Simulation summary

- Zn<sub>4</sub>SeS<sub>3</sub> (space group P-43m), Cu in an interstitial position (Cu<sub>i</sub>), chemically ordered alloy, elemental reservoirs (Δμ<sub>i</sub> = 0 for all species): r²SCAN with HSE06 band edges (remark: a lower state may be missing; not checked against measurements) energy of defect formation with the Fermi level at the gap centre 1.43 eV, energetically most favorable charge state, Fermi level halfway between VBM and CBM 1 e
- zinc blende ZnS (space group F-43m), Na substitutional on Zn (Na<sub>Zn</sub>), each chemical potential set to the energy per atom of the pure element: DFT-HSE06 (remark: not checked against measurements) energy of defect formation with the Fermi level at the gap centre 0.70 eV, energetically most favorable charge state, Fermi level halfway between VBM and CBM -1 e, ΔE<sub>f</sub>(q = 0) with the Fermi energy at the VBM 2.03 eV, ΔE<sub>f</sub>(q = -1) with the Fermi energy at the VBM 2.39 eV
- rhombohedral bismuth triselenide, N substitutional on Se (N<sub>Se</sub>), 6c site, 3 bismuth neighbours, average distance 2.85 Å, chemical potentials fixed at the pure-element values: r²SCAN+rVV10 with HSE06 band edges (remark: not checked against measurements) energy of defect formation with the Fermi level at the gap centre 2.86 eV, energetically most favorable charge state, Fermi level halfway between VBM and CBM -1 e
- Aurivillius-phase SBT (space group Cmc2<sub>1</sub>), Er substitutional on Bi (Er<sub>Bi</sub>), each chemical potential set to the energy per atom of the pure element: r²SCAN with HSE06 band edges (remark: the guest's 4f shell is frozen; not checked against measurements) energy of defect formation with the Fermi level at the gap centre -5.76 eV, energetically most favorable charge state, Fermi level halfway between VBM and CBM 0.00 e
- rhombohedral lanthanum aluminum oxide (space group R-3c), Si substitutional on O (Si<sub>O</sub>), each chemical potential set to the energy per atom of the pure element: r²SCAN with HSE06 band edges (remark: an unsure finite-size correction; not checked against measurements) energy of defect formation with the Fermi level at the gap centre 9.70 eV, energetically most favorable charge state, Fermi level halfway between VBM and CBM 4 e
- monoclinic ScAl₇N₈ (space group #8), Bi incorporated on the Al sublattice, alloy with ordered site occupancy, 2a crystallographic site with 4 adjacent nitrogen atoms, 1.91 Å away on average, μi set to the energy per atom of each pure element: rev-vdW-DF2 with HSE06 band edges (remark: not checked against measurements) energy of defect formation with the Fermi level at the gap centre 6.47 eV, energetically most favorable charge state, Fermi level halfway between VBM and CBM 0.00 e
- MgZnO<sub>2</sub> (space group Pmc2<sub>1</sub>), C substitutional on Mg (C<sub>Mg</sub>), chemically ordered alloy, elemental reservoirs (Δμ<sub>i</sub> = 0 for all species): rev-vdW-DF2 with HSE06 band edges (remark: not checked against measurements) energy of defect formation with the Fermi level at the gap centre 4.70 eV, energetically most favorable charge state, Fermi level halfway between VBM and CBM 2 e
- InAlP2 (space group P-4m2), interstitial Mg, with the pure elements as reservoirs: rev-vdW-DF2 with HSE06 band edges (remark: a lower state may be missing; not checked against measurements) energy of defect formation with the Fermi level at the gap centre 1.19 eV, energetically most favorable charge state, Fermi level halfway between VBM and CBM 2 e
- luzonite Ga<sub>3</sub>AlAs<sub>4</sub> (space group P-43m), Rh substitutional on Al (Rh<sub>Al</sub>), chemically ordered alloy, elemental reservoirs (Δμ<sub>i</sub> = 0 for all species): r²SCAN with HSE06 band edges (remark: not checked against measurements) energy of defect formation with the Fermi level at the gap centre 2.28 eV, energetically most favorable charge state, Fermi level halfway between VBM and CBM -1 e
- zirconium orthosilicate (space group I4<sub>1</sub>/amd), vanadium substitutional on Si, each chemical potential set to the energy per atom of the pure element: DFT-HSE06 (remark: a hybrid suits this metal reservoir poorly; not checked against measurements) energy of defect formation with the Fermi level at the gap centre 1.69 eV, energetically most favorable charge state, Fermi level halfway between VBM and CBM 0.00 e, ΔE<sub>f</sub>(q = +1) with the Fermi energy at the VBM -1.50 eV, ΔE<sub>f</sub>(q = 0) with the Fermi energy at the VBM 1.69 eV, ΔE<sub>f</sub>(q = -1) with the Fermi energy at the VBM 5.81 eV, ΔE<sub>f</sub>(q = -2) with the Fermi energy at the VBM 12.10 eV
- InAl3As4 (space group P-43m), P on In's site, an ordered alloy, with the pure elements as reservoirs: DFT-HSE06 (remark: not checked against measurements) energy of defect formation with the Fermi level at the gap centre 2.51 eV, energetically most favorable charge state, Fermi level halfway between VBM and CBM 1 e, ΔE<sub>f</sub>(q = +2) with the Fermi energy at the VBM 0.56 eV, ΔE<sub>f</sub>(q = +1) with the Fermi energy at the VBM 1.44 eV, ΔE<sub>f</sub>(q = 0) with the Fermi energy at the VBM 2.68 eV, ΔE<sub>f</sub>(q = -1) with the Fermi energy at the VBM 4.48 eV
- MgZn7Se8 (space group F-43m), Gd on Mg's site, an ordered alloy, with the pure elements as reservoirs: DFT-HSE06 (remark: the guest's 4f shell is frozen; not checked against measurements) energy of defect formation with the Fermi level at the gap centre -0.70 eV, energetically most favorable charge state, Fermi level halfway between VBM and CBM 1 e, ΔE<sub>f</sub>(q = +1) with the Fermi energy at the VBM -1.95 eV
- rutile germanium oxide (space group P4<sub>2</sub>/mnm), Ba substitutional on Ge (Ba<sub>Ge</sub>), each chemical potential set to the energy per atom of the pure element: r²SCAN with HSE06 band edges (remark: not checked against measurements) energy of defect formation with the Fermi level at the gap centre 7.55 eV, energetically most favorable charge state, Fermi level halfway between VBM and CBM -1 e
- rutile TiO2 (space group P42/mnm), Co on Ti's site, with the pure elements as reservoirs: rev-vdW-DF2 with HSE06 band edges (remark: not checked against measurements) energy of defect formation with the Fermi level at the gap centre 6.59 eV, energetically most favorable charge state, Fermi level halfway between VBM and CBM -1 e
- B3 aluminium phosphide, Au substitutional on Al (Au<sub>Al</sub>), each chemical potential set to the energy per atom of the pure element: r²SCAN with HSE06 band edges (remark: not checked against measurements) energy of defect formation with the Fermi level at the gap centre 3.20 eV, energetically most favorable charge state, Fermi level halfway between VBM and CBM -1 e
- Ga<sub>7</sub>AlAs<sub>8</sub> (space group F-43m), N substitutional on As (N<sub>As</sub>), site 16e of an ordered alloy, neighbours 1×Al and 3×Ga, ⟨d⟩ = 2.45 Å, all Δμ = 0 (elemental references): DFT-HSE06 (remark: not checked against measurements) energy of defect formation with the Fermi level at the gap centre 1.21 eV, energetically most favorable charge state, Fermi level halfway between VBM and CBM 0.00 e, ΔE<sub>f</sub>(q = 0) with the Fermi energy at the VBM 1.21 eV
- tetragonal perovskite barium titanium oxide, Ag in an interstitial position (Ag<sub>i</sub>), each chemical potential set to the energy per atom of the pure element: DFT-HSE06 (remark: the perfect host is probably unstable at 0 K; a lower state may be missing; not checked against measurements) energy of defect formation with the Fermi level at the gap centre 4.82 eV, energetically most favorable charge state, Fermi level halfway between VBM and CBM 2 e, ΔE<sub>f</sub>(q = +3) with the Fermi energy at the VBM 0.11 eV, ΔE<sub>f</sub>(q = +2) with the Fermi energy at the VBM 1.47 eV, ΔE<sub>f</sub>(q = +1) with the Fermi energy at the VBM 3.29 eV
- hafnium zirconate (space group P2<sub>1</sub>), Sr substitutional on Hf (Sr<sub>Hf</sub>), chemically ordered alloy, elemental reservoirs (Δμ<sub>i</sub> = 0 for all species): r²SCAN with HSE06 band edges (remark: not checked against measurements) energy of defect formation with the Fermi level at the gap centre 4.23 eV, energetically most favorable charge state, Fermi level halfway between VBM and CBM -2 e
- rhombohedral indium(II) selenide, Pd in an interstitial position (Pd<sub>i</sub>), each chemical potential set to the energy per atom of the pure element: r²SCAN+rVV10 with HSE06 band edges (remark: a lower state may be missing; not checked against measurements) energy of defect formation with the Fermi level at the gap centre 0.26 eV, energetically most favorable charge state, Fermi level halfway between VBM and CBM 0.00 e
- rhombohedral antimony tritelluride (space group R-3m), Be substitutional on Sb (Be<sub>Sb</sub>), each chemical potential set to the energy per atom of the pure element: DFT-HSE06 (remark: an unsure finite-size correction; not checked against measurements) energy of defect formation with the Fermi level at the gap centre -0.16 eV, energetically most favorable charge state, Fermi level halfway between VBM and CBM -1 e, ΔE<sub>f</sub>(q = -1) with the Fermi energy at the VBM 0.07 eV
- Al<sub>2</sub>SbAs (space group P-4m2), Pd in an interstitial position (Pd<sub>i</sub>), chemically ordered alloy, elemental reservoirs (Δμ<sub>i</sub> = 0 for all species): r²SCAN+rVV10 with HSE06 band edges (remark: a lower state may be missing; not checked against measurements) energy of defect formation with the Fermi level at the gap centre 0.52 eV, energetically most favorable charge state, Fermi level halfway between VBM and CBM 0.00 e
- YAl<sub>3</sub>N<sub>4</sub> (space group Cm), Re substitutional on Al (Re<sub>Al</sub>), ordered alloy, Wyckoff position 2a, neighbors: 4 N, mean distance 1.96 Å, optimal growth conditions for incorporation on this site, element-referenced chemical potentials Re: 0 eV, Al: -2.23 eV: r²SCAN with HSE06 band edges (remark: the host itself is unstable; the chemical potentials are unsure; not checked against measurements) energy of defect formation with the Fermi level at the gap centre 2.18 eV
- MgZn<sub>3</sub>Se<sub>4</sub> (space group P-43m), Au in an interstitial position (Au<sub>i</sub>), chemically ordered alloy, elemental reservoirs (Δμ<sub>i</sub> = 0 for all species): r²SCAN with HSE06 band edges (remark: a lower state may be missing; not checked against measurements) energy of defect formation with the Fermi level at the gap centre 1.78 eV, energetically most favorable charge state, Fermi level halfway between VBM and CBM 1 e
- wurtzite beryllia, Er substitutional on Be (Er<sub>Be</sub>), each chemical potential set to the energy per atom of the pure element: r²SCAN with HSE06 band edges (remark: the guest's 4f shell is frozen; not checked against measurements) energy of defect formation with the Fermi level at the gap centre 3.63 eV, energetically most favorable charge state, Fermi level halfway between VBM and CBM 1 e
- InAl<sub>3</sub>P<sub>4</sub> (space group P-43m), Sn substitutional on P (Sn<sub>P</sub>), chemically ordered alloy, elemental reservoirs (Δμ<sub>i</sub> = 0 for all species): rev-vdW-DF2 with HSE06 band edges (remark: not checked against measurements) energy of defect formation with the Fermi level at the gap centre 2.76 eV, energetically most favorable charge state, Fermi level halfway between VBM and CBM -1 e
- galena (lead sulphide) (space group Fm-3m), As substitutional on S (As<sub>S</sub>), each chemical potential set to the energy per atom of the pure element: r²SCAN+rVV10 with HSE06 band edges (remark: not checked against measurements) energy of defect formation with the Fermi level at the gap centre 1.40 eV, energetically most favorable charge state, Fermi level halfway between VBM and CBM -1 e
- ZnTe (space group F-43m), Mn on Zn's site, with the pure elements as reservoirs: r²SCAN+rVV10 with HSE06 band edges (remark: not checked against measurements) energy of defect formation with the Fermi level at the gap centre -0.05 eV, energetically most favorable charge state, Fermi level halfway between VBM and CBM 0.00 e
- rutile magnesium difluoride, Ir substitutional on Mg (Ir<sub>Mg</sub>), each chemical potential set to the energy per atom of the pure element: DFT-HSE06 (remark: a hybrid suits this metal reservoir poorly; not checked against measurements) energy of defect formation with the Fermi level at the gap centre 8.36 eV, energetically most favorable charge state, Fermi level halfway between VBM and CBM 1 e, ΔE<sub>f</sub>(q = +2) with the Fermi energy at the VBM 1.83 eV, ΔE<sub>f</sub>(q = +1) with the Fermi energy at the VBM 3.62 eV, ΔE<sub>f</sub>(q = 0) with the Fermi energy at the VBM 9.38 eV, ΔE<sub>f</sub>(q = -1) with the Fermi energy at the VBM 17.03 eV
- MgAl2O4 spinel (space group Fd-3m), Ru on Al's site, with the pure elements as reservoirs: DFT-HSE06 (remark: a hybrid suits this metal reservoir poorly; not checked against measurements) energy of defect formation with the Fermi level at the gap centre 5.86 eV, energetically most favorable charge state, Fermi level halfway between VBM and CBM 0.00 e, ΔE<sub>f</sub>(q = +2) with the Fermi energy at the VBM 1.88 eV, ΔE<sub>f</sub>(q = +1) with the Fermi energy at the VBM 3.08 eV, ΔE<sub>f</sub>(q = 0) with the Fermi energy at the VBM 5.86 eV, ΔE<sub>f</sub>(q = -1) with the Fermi energy at the VBM 10.28 eV
- trigonal tellurium, Ag in an interstitial position (Ag<sub>i</sub>), each chemical potential set to the energy per atom of the pure element: rev-vdW-DF2 with HSE06 band edges (remark: an unsure finite-size correction; a lower state may be missing; not checked against measurements) energy of defect formation with the Fermi level at the gap centre 0.74 eV, energetically most favorable charge state, Fermi level halfway between VBM and CBM 1 e
- CuAu-ordered GaAlAs<sub>2</sub>, Pd substitutional on Al (Pd<sub>Al</sub>), chemically ordered alloy, elemental reservoirs (Δμ<sub>i</sub> = 0 for all species): r²SCAN with HSE06 band edges (remark: not checked against measurements) energy of defect formation with the Fermi level at the gap centre 2.48 eV, energetically most favorable charge state, Fermi level halfway between VBM and CBM -1 e
- HfSiO4 (space group I41/amd), interstitial Pt, with the pure elements as reservoirs: DFT-HSE06 (remark: a lower state may be missing; a hybrid suits this metal reservoir poorly; not checked against measurements) energy of defect formation with the Fermi level at the gap centre 6.51 eV, energetically most favorable charge state, Fermi level halfway between VBM and CBM 0.00 e, ΔE<sub>f</sub>(q = +4) with the Fermi energy at the VBM -2.38 eV, ΔE<sub>f</sub>(q = +3) with the Fermi energy at the VBM -1.04 eV, ΔE<sub>f</sub>(q = +2) with the Fermi energy at the VBM 0.47 eV, ΔE<sub>f</sub>(q = +1) with the Fermi energy at the VBM 3.47 eV